Computed values

When the asymmetric 19.1° tilt grain boundary about [0001], (2 -3 1 0)/(1 -1 0 0) in hcp Ru is calculated with PBEsol + Landauer transport (remark: the same calculation in r2SCAN missed its lab check), the RA product is 0.681 fΩ m², the mean electron reflection probability for incidence from the (2 -3 1 0) grain is 49.9 %, the mean electron reflection probability for incidence from the (1 -1 0 0) grain is 48.4 % and the G/A (Landauer) is 0.7213 ×10¹⁵ S/m². When an intermediate of the gas-phase ligand exchange Ir(acac)(cod) + AlH3 → IrH(cod) + AlH2(acac) (singlet, with both the old and the new bonds; acac: acetylacetonate, cod: 1,5-cyclooctadiene) is calculated with r2SCAN-D4//ωB97X-D3(BJ) (remark: not checked against measurements), the enthalpy minus the summed enthalpies of the isolated reactants, all at 298 K is -174.7 kJ/mol. We ran r2SCAN meta-GGA on vacancy-assisted diffusion of substitutional Hf on Zr sites in m-zirconia (path: the lowest for long-range travel along one line, charge -4) (remark: not checked against measurements) and found that its diffusion barrier is 2.85 eV. We ran HSE06 on r2SCAN geometries on a Ga atom (bonded to 4 O at 1.83 to 1.85 Å) in amorphous indium gallium zinc oxide with an atomic ratio of In:Ga:Zn = 1:3:2 (defect-free, quenched sample 3) (remark: such values missed their lab check; a learned potential made the glass) and found that its NQCC C_Q for Ga-71 is 16.5 MHz. When the reaction Si-O + HBr → Si-Br + H-O of one molecule with one Si-O bond in Si2N2O (amorphous) (at one 1.62 Å bond picked for a low transition state, with the attacked Si bonded to 2 O and 2 N, and the leaving O to 2 Si at an angle of 120° to the bond) is calculated with rev-vdW-DF2 on r2SCAN+rVV10 geometries (remark: not checked against measurements; a learned potential made the glass), the relative energy ΔE of the reactant complex (free gas + empty glass = 0) is 0.48 eV. We ran ωB97X-D3(BJ) on gaseous WO2Cl⁻ (singlet, anion of: chlorodioxotungsten) and found that its ZPVE is 0.179 eV. When AlF3 adsorbed on the Ir (111) facet is calculated with rev-vdW-DF2 (remark: this method missed its lab check), the adsorption energy E_ads (negative = bound) is -1.23 eV and the ΔEf (vs. Al(s), HF(g), H2(g)) is -4.96 eV. We ran BEEF-vdW + harmonic transition-state theory on rescaled rev-vdW-DF2 geometries and vibrations on H out-diffusion at the Al/Sc-terminated Al3Sc(111) surface (1.1 H atoms/nm², from its most stable site up to 2.15 Å deep to that on the surface, no tunneling) (remark: not checked against measurements; almost no barrier, so only a formal rate) and found that its decadic logarithm of the 200 °C rate coefficient in s⁻¹ is 13.0, its decadic logarithm of the 300 °C rate coefficient in s⁻¹ is 13.1 and its decadic logarithm of the 400 °C rate coefficient in s⁻¹ is 13.1. When a Zn atom (bonded to 4 O at 1.92 to 2.02 Å) in amorphous InGaZnO4 of low density (4.75 g/cm³) (defect-free, quenched sample 3) is calculated with r2SCAN with semicore states (remark: such values missed their lab check; a learned potential made the glass), the QCC C_Q for Zn-67 is -21.1 MHz. When the surface step N(CH3)3* + O* → CH3N(CH2)CH3* + OH* on the (110) face of tungsten is calculated with optB88-vdW//rev-vdW-DF2 (remark: the same calculation in rev-vdW-DF2 missed its lab check), the reaction barrier referenced to the separately adsorbed reactants is 1.49 eV. When substitutional Sb on the Sr site in tausonite (strontium titanate) is calculated with HSE06 hybrid DFT (remark: the host's gap is unsure), the charge-state transition level (+/3+) referenced to the VBM is 1.43 eV and the charge-state transition level (+/3+) under the CBM is 1.90 eV. When a layer of adsorbed I atoms on Mo/Si-terminated tetragonal MoSi2(110) (1.25 nm² cell) is calculated with rev-vdW-DF2, the Φ at 5.6 adsorbates per nm² is 5.55 eV, the q_Bader per adsorbate (average, 5.6 nm⁻²) is -0.30 e, the Φ at 6.4 adsorbates per nm² is 5.14 eV, the q_Bader per adsorbate (average, 6.4 nm⁻²) is -0.30 e, the Φ at 7.2 adsorbates per nm² is 5.05 eV and the q_Bader per adsorbate (average, 7.2 nm⁻²) is -0.29 e. When a shorted capacitor of wurtzite Al0.67Sc0.33N (0001) between Al(111) electrodes (8 cation planes thick, ordered alloy with zigzag chains of the rarer cation, fcc Al strained to fit the film, abrupt single-domain model, with 1 N removed and 1 O added for each outermost cation at its top interface, at the bottom electrode) is calculated with PBEsol with a finer k-mesh on r2SCAN+rVV10 geometries (remark: the same calculation in r2SCAN+rVV10 missed its lab check; an electrode reconstructed; carriers spilled into the film in r2SCAN+rVV10, so barriers and fields reflect a pinned band edge, not the interface; includes any change in the interface's bonding), the change in electron Schottky barrier height on polarization reversal (P away from minus toward the electrode) is -0.37 eV. When the reaction butanal → C4H8O* (in which the surface's O-Si bond parts) on OH-terminated amorphous SiO2 (4.1 OH nm⁻²) (1.45 nm² cell, gas at 10 Pa) is calculated with transition-state theory on HSE06-D3(BJ)//r2SCAN+rVV10 (remark: r2SCAN+rVV10 missed its lab check on sticking probabilities; one patch of a glass that a learned potential made; the slab has a lower form; with estimated vibrations), the common logarithm of the net per-site reaction rate in s⁻¹ at 150 °C, competition from other reactions ignored is -12.8, the common logarithm of the net per-site reaction rate in s⁻¹ at 250 °C, competition from other reactions ignored is -10.5, the common logarithm of the net per-site reaction rate in s⁻¹ at 350 °C, competition from other reactions ignored is -9.1 and the common logarithm of the net per-site reaction rate in s⁻¹ at 450 °C, competition from other reactions ignored is -8.1. We ran ωB97M-V/SMD//B3LYP-D4 with 12 explicit outer waters on [Al(C3H7NO2)(OH)(H2O)4]²⁺ in aqueous solution (octahedral, singlet, ligand bound by 1 carboxyl O, protonated at amine N; ligand, in any protonation state: β-alaninate) and found that its total IAO charge of the explicit outer hydration shell is 0.49 e. We ran scalar-relativistic CCSD(T) on an isolated pair of neutral Xe and Ir atoms (lowest electronic state found, relative to the separate atoms) (remark: not checked against measurements; lacks spin-orbit coupling, which matters here) and found that its pair potential V(r) at r = 1.2 Å is 141.5 eV, its pair potential V(r) at r = 1.3 Å is 91.92 eV, its pair potential V(r) at r = 1.4 Å is 59.51 eV, its pair potential V(r) at r = 1.5 Å is 38.55 eV, its pair potential V(r) at r = 1.6 Å is 24.91 eV and its pair potential V(r) at r = 1.8 Å is 10.19 eV.